Y2Co2Ga [C2/c, monoclinic] by LDA => magnetic moment 0.00 μB per atom
Fe7Si(100) surface [I4/mmm, tetragonal], 5.9 Å thick film by LDA => magnetic moment 1.89 μB per atom
MnPd8(100) surface [I4/mmm, tetragonal], 8.2 Å thick film by HSE06 => magnetic moment 0.83 μB per atom
Ni5Al, thin (010)-oriented layer, thickness ≈ 11 Å, indexed as {110} in the underlying cubic cell, Pt substituted for the outermost Ni by r²SCAN => magnetic moment 0.34 μB per atom
CeScSb [I4/mmm] by TASK => magnetic moment 1.03 μB per atom
Fe5Co4Pd [P4/m, tetragonal] by PBEsol => magnetic moment 2.13 μB per atom
rhombohedral HoOF by TASK => magnetic moment 1.33 μB per atom
Fe4Co3(0001) surface [R-3m, rhombohedral], 11.3 Å thick film by v2-sregTM => magnetic moment 2.36 μB per atom